Simulation summary

1. a-InGaZnO4 cooled at a rate of 3 × 10¹² K/s, O atom (bonded to 1 In and 2 Ga; 2.86 Å from the defect) at an O vacancy holding two H (charge 0; as two H on metals; the missing O was bonded to 1 In, 1 Ga and 1 Zn; nearest metals Zn at 2.1 Å, In at 2.1 Å, Zn at 2.7 Å, Ga at 3.0 Å and Ga at 3.1 Å): LAK on r²SCAN geometries (remark: such values missed their lab check; a learned potential made the glass; the sign means little, as η is near 1) ¹⁷O quadrupole coupling C_Q (eQV_zz/h) 3.38 MHz